Calculated properties

Calculations on V2O5 [I4/mmm] with WC yield an E_f of -2.23 eV/atom. As measured, V2O5 (orthorhombic, Pmmn) has a formation enthalpy of -1558 kJ/mol (298 K). Calculations on 15R-SiC [R3m] with PET-OMat-S (machine-learned potential) yield an E_f of -0.26 eV/atom. When SiC (R3m) is measured, the formation enthalpy is -0.34 eV/atom (15R, 298 K).